Computed values

1. adsorbed Al(CH3)3 on a NiAl(110) surface terminated by aluminum and nickel and already carrying 1.2 acetylacetonate ligands per square nanometer, 1.64 nm² cell, acac: acetylacetonate: r²SCAN+rVV10//rev-vdW-DF2 (remark: the same calculation in rev-vdW-DF2 missed its lab check on clean surfaces; the clean surface's cell may differ in width) E_ads − E_ads(clean surface), positive if weaker -0.08 eV
2. Zn(C2H5)2 on Zn-precovered Mo(110) (14.3 Zn/nm²), A = 1.12 nm²: r²SCAN+rVV10//rev-vdW-DF2 (remark: the same calculation in rev-vdW-DF2 missed its lab check on clean surfaces; an adsorbed state may be short-lived; it may split as it lands) E_ads − E_ads(clean surface), positive if weaker 1.04 eV
3. Rh(acac)2 adsorbed on Rh(111) precovered with 15.9 Si per nm², 1.57 nm² cell, acac: acetylacetonate: rev-vdW-DF2 (remark: this method missed its lab check on clean surfaces; it binds differently on the clean surface) E_ads − E_ads(clean surface), positive if weaker -0.66 eV
4. atomic O adsorbed on Ru(0001) precovered with 1.3 PhEt per nm², 1.59 nm² cell, PhEt: ethylbenzene: r²SCAN+rVV10//rev-vdW-DF2 (remark: the same calculation in rev-vdW-DF2 missed its lab check on clean surfaces; the clean surface's cell may differ in width) E_ads − E_ads(clean surface), positive if weaker -0.02 eV
5. SiHCl2 adsorbed on Si-terminated tetragonal MoSi2(112) precovered with 12.1 O per nm², 1.24 nm² cell: optB88-vdW//rev-vdW-DF2 (remark: the same calculation in rev-vdW-DF2 missed its lab check on clean surfaces; the surface itself rearranges; an adsorbed state may be short-lived; the layer has a lower arrangement that the search missed; may include a further rebuilding of the surface) E_ads − E_ads(clean surface), positive if weaker 0.63 eV
6. Ir(CH3C(O)CC(CH3)O)(acac)2 adsorbed on Ir(111) precovered with 15.5 Si per nm², 1.61 nm² cell, acac: acetylacetonate: rev-vdW-DF2 (remark: this method missed its lab check on clean surfaces; an adsorbed state may be short-lived; it binds differently on the clean surface) E_ads − E_ads(clean surface), positive if weaker 0.29 eV
7. atomic H adsorbed on Al-terminated θ-CuAl2(001) precovered with 2.7 (Cp) per nm², A = 1.83 nm²: RPBE//rev-vdW-DF2 (remark: the same calculation in rev-vdW-DF2 missed its lab check on clean surfaces; the clean surface's cell may differ in width) E_ads − E_ads(clean surface), positive if weaker 0.16 eV
8. AlH3(N(CH3)3) adsorbed on Al-terminated RuAl(100) precovered with 2.5 acac per nm², 1.61 nm² cell, acac: acetylacetonate: r²SCAN+rVV10//rev-vdW-DF2 (remark: the same calculation in rev-vdW-DF2 missed its lab check on clean surfaces; the clean surface's cell may differ in width) E_ads − E_ads(clean surface), positive if weaker 0.18 eV
9. SiH3SiH2SiH2 adsorbed on Si-terminated CoSi2(111) precovered with 16.1 Si per nm², 1.12 nm² cell: rev-vdW-DF2 (remark: this method missed its lab check on clean surfaces; a pose with a barely broken bond is lower; an adsorbed state may be short-lived) E_ads − E_ads(clean surface), positive if weaker 0.17 eV
10. SiF adsorbed on Si-terminated C54-TiSi2(111) precovered with 8.8 Si per nm², 1.36 nm² cell: r²SCAN+rVV10//rev-vdW-DF2 (remark: the same calculation in rev-vdW-DF2 missed its lab check on clean surfaces; an adsorbed state may be short-lived) E_ads − E_ads(clean surface), positive if weaker 0.26 eV
11. CH2CHCH2* on Co/Si-terminated CoSi(100) precovered with 8.5 SiCl/nm², A = 1.17 nm²: rev-vdW-DF2 (remark: this method missed its lab check on clean surfaces; the program warned about an electronic state; an adsorbed state may be short-lived; the search may have missed a lower arrangement of the layer; it binds differently on the clean surface) E_ads − E_ads(clean surface), positive if weaker 2.26 eV